DFT results

Q: What does r2SCAN+rVV10 give for a chlorine substitutional on selenium in B1 PbSe?
A: The QTAIM charge of the Cl atom with the defect in the +1 charge state is -0.73 e.

Task: estimate the r2SCAN+rVV10 result for a chlorine substitutional on tellurium in BiSbTe3 (space group P2/m) (ordered-alloy host, Wyckoff position 1e, coordinated by 2 Sb and 4 Bi (mean bond length 3.23 Å)).
Answer: QTAIM charge of the Cl atom with the defect in the +1 charge state -0.71 e